{"compound": "molybdenum (Mo)", "space_group": "Im-3m, cubic", "system": "decohesion at a (100) layer of lead atoms substituting for molybdenum, 2.52 Pb per nm² or 1 per 4 primitive cells of the plane, neutral cell, cut between atomic planes 1.58 Å apart", "method": "r2SCAN+rVV10 on r2SCAN geometries", "remark": "the same calculation in r2SCAN missed its lab check; r2SCAN probably overstates the clean faces' magnetism", "change in relaxed work of separation per Pb atom (bulk-to-surface segregation energy, negative if embrittling) [eV]": -4.24, "change in relaxed work of separation ΔW_sep/W_sep,0 relative to the pure crystal [%]": -22.8}